{"formula": "clean 2×1-reconstructed Si(001) surface", "case": "band of the wag of SiH2 bonded to Cl and Si (one mode per cell) at the reacting site after the step SiH3Cl(g) → SiH2Cl* + H* (at the two atoms of one dimer (bare Si and bare Si)), slab model with a cell area of 2.4 nm²", "xc": "DFT (PBEsol)", "remark": "not checked against measurements; the product may have lower forms", "per-cell infrared absorption intensity for light polarized normal to the surface [km/mol]": 46}
{"formula": "α-cristobalite SiO2(101) slab bearing 4.9 single silanols (≡Si-OH) per square nanometer of surface", "case": "band of the Si-O stretch of OH bonded to Si (mixed with the motion of the slab's own bonds; one mode per cell) at the reacting site after the step O-HfCl3* + NH3 → O-HfCl2(NH2)* + HCl (earlier: HfCl4 binds at O-H and loses Cl as HCl), slab model with a cell area of 1.6 nm²", "xc": "DFT (PBEsol)", "remark": "not checked against measurements; the product may have lower forms", "per-cell infrared absorption intensity for light polarized normal to the surface [km/mol]": 33}